Calculations on the gas-phase reaction As(OEt)3 + H2O → As(OH)(OEt)2 + EtOH with ωB97M-V yield a magnitude of the transition state's imaginary frequency of 148 cm-1, a O-H distance in the transition state (breaking bond) of 1.544 Å, a As-O distance in the transition state (breaking bond) of 2.072 Å, a O-H distance in the transition state (forming bond) of 1.017 Å and a As-O distance in the transition state (forming bond) of 2.123 Å.

With PBEsol on rescaled r2SCAN geometries, we obtain for hydrogen in an interstitial position (H(i)) in titanium(IV) carbide (TiC) (Fm-3m, #225) (p(H2) = 1 bar, compound formation neglected) (remark: not checked against measurements) a log10 of the solubility in H atoms per host atom (100 °C) of -15.6, a log10 of the solubility in H atoms per host atom (400 °C) of -10.0 and a log10 of the solubility in H atoms per host atom (800 °C) of -7.5.

With r2SCAN+rVV10, we obtain for tetragonal-phase (P4mm) BaTiO3(001) with RuO2-terminated SrRuO3(001) top and bottom contacts shorted together (single-domain BaO-terminated slab at -1% biaxial misfit strain, 17 cation layers thick, cubic perovskite SrRuO3 constrained to the slab's in-plane lattice, abrupt contacts, polarization directed away from the contact where layer numbering starts) (remark: not checked against measurements) a density of states at the Fermi level in cation plane 13 of 1e-05 per eV per cation, a density of states at the Fermi level in cation plane 14 of 0.0014 per eV per cation, a density of states at the Fermi level in cation plane 15 of 0.00070 per eV per cation, a density of states at the Fermi level in cation plane 16 of 0.035 per eV per cation and a density of states at the Fermi level in cation plane 17 of 0.025 per eV per cation.

Calculations on a Ga atom (bonded to 4 O; 3.42 Å from the defect) at an O vacancy holding one H (charge +1; as H on metal; the missing O was bonded to 1 In and 2 Ga; nearest metals Ga at 1.8 Å, In at 2.2 Å, Ga at 2.9 Å, Ga at 3.4 Å and Ga at 3.6 Å) in amorphous oxide with a metal composition of In:Ga:Zn = 2:3:1 with r²SCAN (remark: such values missed their lab check; a learned potential made the glass; includes a lasting rearrangement of the glass) yield a quadrupole coupling C_Q of ⁷¹Ga of 12.0 MHz and a field-gradient asymmetry η of 0.74.

With PBEsol, we obtain for wurtzite GaN with Sc on 41.7% of the cation sites ((0001) film at -3% biaxial strain, one quasi-random Ga28Sc20N48 cell) (remark: the same calculation in r2SCAN+rVV10 missed its lab check) an optical permittivity perpendicular to c of 6.26 and an optical permittivity along c of 6.47.

With dielectric-dependent range-separated hybrid r2SCAN, we obtain for a vacancy of S in free-standing monolayer PdS2 (pentagonal) a most stable charge with Fermi level in mid gap of 0.00 e, a highest stable charge of 1 e and a lowest stable charge of -1 e.

With HISS, we obtain for C on O's site in monoclinic HfO2 (P21/c) (on the O site with 4 Hf neighbours at a mean 2.20 Å, net spin 1 μB at charge +1 and 0 μB at charge 0, in a metastable form at charge +1) (remark: one charge is never the lowest (negative U)) a mass-weighted displacement ΔQ between the charge states (+1/0) of 2.94 amu^½ Å and a largest displacement of an atom between the charge states (+1/0) of 0.15 Å.

Calculations on the reaction ZrCl* + F* + SiCl4(g) → ZrCl2* + SiFCl3(g) at a top Zr atom (originally bonded to 6 F) on β-ZrF4(-111) (1.80 nm² cell) with r2SCAN+rVV10 (remark: not checked against measurements) yield a reaction energy of the ligand's uptake of -0.05 eV.

Calculations on cleavage along the (110) plane of metallic rhodium (Rh) (Fm-3m, #225) (cleaved between atomic layers spaced 1.34 Å apart) with r2SCAN+rVV10 on r2SCAN geometries (remark: not checked against measurements; r2SCAN probably overstates the clean faces' magnetism) yield a relaxed work of separation (both faces together, in the 1×1 cell) of 6.06 J/m², a rigid work of separation (both faces together, unrelaxed) of 6.28 J/m² and a peak traction (in rigid separation, estimated at r2SCAN's peak opening) of 36.2 GPa.

With HSE06, we obtain for a magnesium substitutional on indium (Mg(In)) in bixbyite indium sesquioxide (charge +1, spin 1, on the In site with 6 O at a mean 2.19 Å, about C1 symmetry, nucleus: In with 6 O at 2.13 to 2.20 Å, 2.2 Å from the atom with the most spin) (remark: a lower, rearranged state exists; the isotropic part lacks core polarization) an isotropic ¹¹⁵In hyperfine coupling a of -59.7 MHz and an axial ¹¹⁵In hyperfine coupling b (A∥ = a + 2b) of -1.48 MHz.

With LAK on r2SCAN geometries, we obtain for the metal with the most spin at an O vacancy (charge +1) in amorphous ternary oxide containing indium and gallium in a mole ratio of 3 to 1 (remark: not checked against measurements; a learned potential made the glass; the isotropic part lacks core polarization; such forms are almost never the stable ones; some sites may ionize in a larger cell) an isotropic ⁶⁹Ga hyperfine coupling (mean over 9 sites where that is Ga) of 1654 MHz, an isotropic ⁶⁹Ga hyperfine coupling (lowest of 9 sites where that is Ga) of 1025 MHz, an isotropic ⁶⁹Ga hyperfine coupling (highest of 9 sites where that is Ga) of 2392 MHz and a scatter (1σ) of the isotropic ⁶⁹Ga hyperfine coupling (over 9 sites where that is Ga) of 472 MHz.

With RPBE, we obtain for CsCl-type RhZn (remark: not checked against measurements) a squared Drude plasma energy of 45.7 eV².

Calculations on a Zn atom (bonded to 4 O at 1.96 to 2.04 Å) in amorphous In-Ga-Zn oxide (In:Ga:Zn = 2:1:2) (defect-free, quenched sample 3) with HSE06 on r2SCAN geometries (remark: such values missed their lab check; a learned potential made the glass) yield a quadrupole coupling C_Q of ⁶⁷Zn of 10.9 MHz.

Calculations on an In atom (with a share of the trapped electrons; neighbours O at 2.19, 2.19 and 2.23 Å; H at 2.33 Å; nearest metal In at 3.02 Å; 2.1 Å from the defect) at an O vacancy holding one H (charge -1; as H on metal; the missing O was bonded to 2 In, 1 Ga and 1 Zn; nearest metals Zn at 1.9 Å, Ga at 2.0 Å, In at 2.1 Å, In at 2.4 Å and Ga at 3.4 Å) in amorphous oxide with a metal composition of In:Ga:Zn = 3:1:2 with LAK on r2SCAN geometries (remark: such values missed their lab check, which had only other elements; a learned potential made the glass; it may ionize in a larger cell; metals trap two of the electrons, and in HSE06 such forms are almost never as stable as charge +1; the sign means little, as η is near 1) yield a quadrupole coupling C_Q of ¹¹⁵In of 148 MHz and a field-gradient asymmetry η of 0.97.

Calculations on gaseous Hf(iPr)Cl3 (name: trichloro(isopropyl)hafnium) with ωB97M-V//ωB97X-D3(BJ) yield a Hf 5d share of the extra electron's orbital in the relaxed anion of 66 %, a Hf 6s share of the extra electron's orbital in the relaxed anion of 18 %, a Cl 3p share of the extra electron's orbital in the relaxed anion of 7 %, a share of the extra electron's orbital in the relaxed anion that lies outside the free atoms' occupied shells of 8 % and a root-mean-square radius of the extra electron's orbital in the relaxed anion of 1.8 Å.

With HSE06, we obtain for the vacancy-gallium pair (Vac(Zn)–Ga(Zn)) in zinc monoxide (ZnO) (charge +1, spin 1, about Cs symmetry, nucleus: Zn with 4 O at 1.93 to 2.01 Å, 2.01 Å from the atom with the most spin, mean of 2 alike) (remark: the isotropic part lacks core polarization) an isotropic ⁶⁷Zn hyperfine coupling a of -8.89 MHz and an axial ⁶⁷Zn hyperfine coupling b (A∥ = a + 2b) of 1.07 MHz.

With r2SCAN+rVV10, we obtain for an O atom (bonded to C, and to 2 Ru of the surface) of intact adsorbed MeCHO on clean Ru(0001) surface (at a coverage of 0.99/nm²) (remark: at best metastable, as a reacted form is lower) a bond length O-C of 1.35 Å, a shortest bond length O-Ru (to the surface) of 2.14 Å, a longest bond length O-Ru (to the surface) of 2.24 Å and a height above the adsorbate-free surface's top heavy atom of 1.8 Å.

With r²SCAN, we obtain for tetragonal (P42/nmc) HfO2 with Sn on 6.25% of the cation sites (clamped to the polar phase's (111) plane at +2% biaxial strain, in its own lowest orientation, one quasi-random Hf30Sn2O64 cell) (remark: not checked against measurements; the tetragonal cell is distorted, and is tetragonal only on average) a shortest edge of the pseudocubic cell of 5.089 Å, a middle edge of the pseudocubic cell of 5.096 Å and a longest edge of the pseudocubic cell of 5.235 Å.

Calculations on rock-salt ZrN (Fm-3m) (r2SCAN structure) with r2SCAN + Boltzmann transport with a constant mean free path (remark: this method missed its lab check) yield an ordinary weak-field Hall coefficient at 295 K (negative if electron-like) of -1.24 ×10⁻¹⁰ m³/C.

With r2SCAN+rVV10, we obtain for an isolated slab with 6 metal-atom layers built from bulk ferroelectric Pca21 Hf0.5Zr0.5O2 in the (001) orientation (polar axis c, Hf and Zr in alternate planes, with 1 × (O replaced by NH) on each face per 26 Å² cell, faces named by its polarization as cut) (remark: not checked against measurements; the film left that phase as it relaxed, and what it became depends on the search) a spacing between cation layers 1 and 2 (counted from the polarization's positive face) of 2.635 Å, a spacing between cation layers 2 and 3 (counted from the polarization's positive face) of 2.649 Å, a spacing between cation layers 3 and 4 (counted from the polarization's positive face) of 2.627 Å, a spacing between cation layers 4 and 5 (counted from the polarization's positive face) of 2.645 Å and a spacing between cation layers 5 and 6 (counted from the polarization's positive face) of 2.623 Å.

With HSE06-D3//r2SCAN+rVV10, we obtain for SiF4 adsorbed on a bare Si0.5Ge0.5(100) slab, p(2×2), dimers buckled (0.82 intact molecules per nm²) (remark: the same calculation in r2SCAN+rVV10 missed its lab check; one random arrangement of the alloy; at best metastable, as a reacted form is lower in r2SCAN+rVV10) an adsorption energy (negative if bound) of -0.37 eV.

With RPBE//rev-vdW-DF2, we obtain for the loss of one I atom from adsorbed AlI3 to the Al/Rh-terminated RhAl(110) surface, leaving AlI2* and I* (remark: this method puts whole depositions too far uphill; a pose with a barely broken bond is lower) a reaction energy (each species adsorbed separately) of -0.51 eV.

With HSE06, we obtain for N on Si's site in β-Si3N4 (P63/m) (charge +2, spin 1/2, about Cs symmetry, nucleus: N with 3 N at 1.33 to 1.35 Å, part of the defect, 2.58 Å from the atom with the most spin) a principal ¹⁴N hyperfine value (smallest in size) of 0.26 MHz, a principal ¹⁴N hyperfine value (middle in size) of -0.30 MHz, a principal ¹⁴N hyperfine value (largest in size) of -0.42 MHz and a core-polarization part of the isotropic ¹⁴N hyperfine coupling of -0.01 MHz.

With HSE06-D3(BJ) on r2SCAN+rVV10 geometries, we obtain for a bilayer of WSSe (S-W-Se from the bottom) on MoSe2 sliding from AbA BcB to AbA CaC stacking (sites labeled bottom to top, uppercase for anions and lowercase for cations, strained to the same lattice parameter) (remark: not checked against measurements) a change in the electrostatic potential step (vacuum above minus below) of 104.3 mV and a switchable 2D polarization (half the magnitude of the change in the vertical dipole per area) of 0.462 pC/m.

With transition-state theory on r2SCAN+rVV10, we obtain for the reaction O-H* + MoOCl4 → O-MoOCl3* + HCl at a full inhibitor layer of bis(dimethylamino)dimethylsilane (bound by SiMe2(NMe2)2 + H* → SiC4H12N* + C2H7N; 2.1 per nm²), less one molecule per cell, on a-SiO2 with a surface OH coverage of 4.1 per nm² (lateral cell area 1.45 nm², under 10 Pa of gas) (remark: not checked against measurements; one patch of a glass that a learned potential made; the adsorbed precursor is ionized, so this holds only at about one per cell; the reference layer relaxed to a lower form; the slab has a lower form; with estimated vibrations) a log10 of the net rate per site in s⁻¹, ignoring competing reactions (250 °C) of -1.1, a log10 of the net rate per site in s⁻¹, ignoring competing reactions (400 °C) of -0.8 and a log10 of the net rate per site in s⁻¹, ignoring competing reactions (550 °C) of -0.6.

With a collision-limit estimate on CCSD(T)//PBE0-D3(BJ), we obtain for the gas-phase reaction WCl5(NEt2) → WCl5 + NEt2 (remark: not checked against measurements; spin-orbit coupling is treated only roughly) a log10 of an upper bound on the high-pressure rate constant in s⁻¹ (200 °C) of -4.0, a log10 of an upper bound on the high-pressure rate constant in s⁻¹ (300 °C) of 0.1 and a log10 of an upper bound on the high-pressure rate constant in s⁻¹ (400 °C) of 3.1.

With LAK on r2SCAN geometries, we obtain for an H atom (neighbours Zn at 1.81 Å (which has 4 O), In at 2.05 Å (5 O); nearest O at 2.29 and 2.46 Å) with the most spin in its sphere at interstitial H (charge 0; as H on metal; nearest metals Zn at 1.8 Å, In at 2.0 Å, Zn at 2.8 Å, Zn at 2.9 Å and Zn at 3.0 Å) in amorphous ternary oxide containing indium and zinc in a mole ratio of 1 to 5 (remark: a learned potential made the glass; the structure isn't a minimum in HSE06; this form is never the stable one in HSE06) an isotropic ¹H hyperfine coupling of 832 MHz, a principal ¹H hyperfine value (smallest in size) of 828 MHz, a principal ¹H hyperfine value (middle in size) of 831 MHz and a principal ¹H hyperfine value (largest in size) of 837 MHz.

With PBEsol, we obtain for Y4PdGa12 (Im-3m) (r2SCAN structure) a mean Fermi velocity of 6.58 ×10⁵ m/s.

With optB88-vdW//r2SCAN+rVV10, we obtain for the reaction Zr(NMe2)4 → C8H23N4Zr* + H* (by C-H scission; Zr(NMe2)4 = tetrakis(dimethylamido)zirconium) at a full inhibitor layer of acetic acid (bound by AcOH → C2H3O2* + ½ H2; 6.7 per nm²), less one molecule per cell, on clean Cu(111) surface (simulation cell cross-section 1.48 nm²) (remark: not checked against measurements; an unconfirmed saddle; the inhibitors move aside, over an unknown barrier) a transition-state energy (relative to the separated reactants) of -0.51 eV, an activation barrier (from the adsorbed state) of 0.48 eV and a shift of the transition-state energy by the inhibitor (inhibited less uninhibited surface, each at its best site) of 0.35 eV.

Calculations on a single Ti-on-Si antisite defect 5.1 Å under the Ti5Si3(0001) surface with Si/Ti termination with RPBE on rescaled rev-vdW-DF2 geometries (remark: the same calculation in rev-vdW-DF2 missed its lab check on pure metals) yield a substitution energy (Ti taken from solid Ti, Si returned to solid Si) of 3.00 eV.

With CCSD(T)//PBE0-D3(BJ), we obtain for the gas-phase reaction Y(vinyl)Cl2 → YCl2 + vinyl (remark: not checked against measurements) a bond dissociation enthalpy at 298 K of 343.6 kJ/mol.

Calculations on nitrogen interstitial migration in titanium disilicide (TiSi2) (Fddd, #70) (parallel to [001], the direction of lowest diffusivity, lattice parameters ordered a < b < c) with r2SCAN+rVV10 + harmonic transition-state theory on rescaled r2SCAN geometries and vibrations (remark: not checked against measurements) yield a log10 of the diffusivity in m²/s (100 °C) of -20.0, a log10 of the diffusivity in m²/s (400 °C) of -14.0, a log10 of the diffusivity in m²/s (800 °C) of -11.3, an activation energy of diffusion (Arrhenius slope at 400 °C) of 1.00 eV and a log10 of the diffusion prefactor D0 in m²/s (400 °C) of -6.6.